{"formula": "CsAlAsH", "sg": "P3m1", "xc": "LDA", "direction-averaged hole mass mh (harmonic mean) [m₀]": 0.913, "GH [GPa]": 23.25, "VRH-averaged elastic modulus E [GPa]": 58.22, "C11 [GPa]": 87.85, "C12 [GPa]": 26.30, "C13 [GPa]": 22.57}
{"formula": "SiGeSe₂S₂", "sg": "P1", "case": "1/1 superlattice", "xc": "GLLB-SC", "remark": "doubtful", "direction-averaged hole mass mh (harmonic mean) [m₀]": 0.645}
{"formula": "LiBS2", "sg": "I-42d", "xc": "LDA", "direction-averaged hole mass mh (harmonic mean) [m₀]": 0.467, "GH [GPa]": 38.13, "VRH-averaged elastic modulus E [GPa]": 98.51, "C11 [GPa]": 146.3, "C12 [GPa]": 38.25, "C13 [GPa]": 65.53}
{"formula": "Ba₂OTe", "sg": "P4/nmm", "xc": "SCAN", "direction-averaged hole mass mh (harmonic mean) [m₀]": 0.748}
{"formula": "Fe₄Ti₂SiGe", "sg": "P4/mmm", "case": "3/3 superlattice", "xc": "r²SCAN", "direction-averaged hole mass mh (harmonic mean) [m₀]": 0.442}
{"formula": "chalcopyrite zinc silicon arsenide", "xc": "HSE06", "direction-averaged hole mass mh (harmonic mean) [m₀]": 0.210}
{"formula": "MgCdSe₂", "sg": "I4̄2d", "xc": "MGGAC", "direction-averaged hole mass mh (harmonic mean) [m₀]": 0.524}
{"formula": "Cu2C2N2SeS", "sg": "Pm", "case": "1 + 1 superlattice", "xc": "revTPSS", "direction-averaged hole mass mh (harmonic mean) [m₀]": 0.652}
{"formula": "LiTaFeSn", "sg": "F-43m", "xc": "LDA", "direction-averaged hole mass mh (harmonic mean) [m₀]": 0.897}
{"formula": "Ba₂H₂O₂BrCl", "sg": "P3m1", "case": "1/1 superlattice", "xc": "optPBE-vdW", "remark": "doubtful", "direction-averaged hole mass mh (harmonic mean) [m₀]": 4.977}
{"formula": "RbAuC₂", "sg": "P4₂/mmc", "xc": "HSE06", "direction-averaged hole mass mh (harmonic mean) [m₀]": 0.789}